DFT results

According to GGA-PBEsol, tetragonal Ag1 Cu1 Ga2 Se4 (space group I-4) has a unit cell dimension a of 5.738 Å, a c of 11.21 Å, a density of 5.641 g/cm³, a nearest-neighbor distance averaged over all atoms of 2.435 Å, a distance from silver to the closest atom in its first coordination shell of 2.577 Å and a largest Ag–ligand distance in the first coordination shell of 2.577 Å.
According to GGA-PBEsol, tetragonal Al1 O6 Pb2 Ta1 (space group P4/mmm) (+4.5% [001]/[110] shear strain) has a nearest-neighbor distance averaged over all atoms of 2.077 Å, a distance from tantalum to the closest atom in its first coordination shell of 1.973 Å and a largest Ta–ligand distance in the first coordination shell of 1.985 Å.
According to GGA-PBE, rhombohedral Co4 Fe2 In1 Si1 (space group R-3m) (ε_biax = +3% in the (0001) plane) has a mean atomic volume of 12.7 Å3/atom.
According to GGA-PBEsol, monoclinic O6 Si2 Ti1 (space group C2) (uniaxial [010] strain of +2%, laterally clamped) (remark: doubtful) has a m_e* of 4.84 m_e.